DFT results

Compound & Space group & Method & Result \\
\hline
inverse spinel Zn2SnO4 & Imma & the study of doping limits (r²SCAN+rVV10, against HSE06's band edges) & n-type doping limit (E_CBM − EF) -0.583 eV; p-type dopability limit above the valence band edge 1.20 eV \\
Be2TeSe & I-42d, tetragonal & the study of doping limits (r²SCAN+rVV10, against HSE06's band edges) & n-type doping limit (E_CBM − EF) 0.51 eV; p-type dopability limit above the valence band edge -0.69 eV \\
AgZnInSe3 & Cm, monoclinic & the study of doping limits (r²SCAN, against HSE06's band edges) & n-type doping limit (E_CBM − EF) -0.15 eV; p-type dopability limit above the valence band edge 0.05 eV \\
Zn3V2O8 & Cmce & the study of doping limits (r²SCAN, against HSE06's band edges) & n-type doping limit (E_CBM − EF) 0.73 eV; p-type dopability limit above the valence band edge 1.44 eV \\
Cu2HgSnSe3S & Cm, monoclinic & the study of doping limits (r²SCAN, against HSE06's band edges) & n-type doping limit (E_CBM − EF) -0.19 eV; p-type dopability limit above the valence band edge 0.13 eV; higher of the two doping limits, each measured into the gap from its band edge 0.13 eV \\
Sc2TeS2 & Immm, orthorhombic & the study of doping limits (r²SCAN+rVV10, against HSE06's band edges) & n-type doping limit (E_CBM − EF) -0.24 eV; p-type dopability limit above the valence band edge 0.39 eV \\
CuHg2GaTe4 & Pmn21, orthorhombic & the study of doping limits (r²SCAN+rVV10, against HSE06's band edges) & n-type doping limit (E_CBM − EF) 0.18 eV; p-type dopability limit above the valence band edge -0.09 eV \\
Pb2GeS4 & P21/c, monoclinic & the study of doping limits (r²SCAN, against HSE06's band edges) & n-type doping limit (E_CBM − EF) 0.86 eV \\